We ran SCAN on KO₆YZr₂ (P4/mmm, #123) and found that its calculated band gap is 3.26 eV.

When I₂SSb₂Se (P2₁/m, #11) is calculated with PET-MAD-S 1.6+D3(BJ) (machine-learned potential), the energy of formation is -0.51 eV/atom.